## tetragonal YbPdAuSi2 in I-4m2
DFT-r2SCAN results
absorption of a small sphere in water (400 to 700 nm): 24 μm²/μm³
absorption of a small sphere in water (700 to 1350 nm): 6.2 μm²/μm³

## C15 LaIr2
DFT-r2SCAN results
reflectance (450 nm): 55 %
reflectance (550 nm): 59 %
reflectance (633 nm): 71 %
reflectance (650 nm): 72 %

## MnNiCuAl in F-43m
DFT-r2SCAN results
nearest neighbours (Mn–Cu): 2.53 Å
nearest neighbours (Mn–Ni): 2.53 Å
nearest neighbours (Ni–Al): 2.53 Å

## orthorhombic Y2PdPtAl4 in Amm2
DFT-r2SCAN results
field gradient Vzz (Pd): 4.13 ×10²¹ V/m²
field gradient's asymmetry (Pd): 0.24
quadrupole coupling size (Pd): 65.9 MHz
highest NQR line (Pd): 19.5 MHz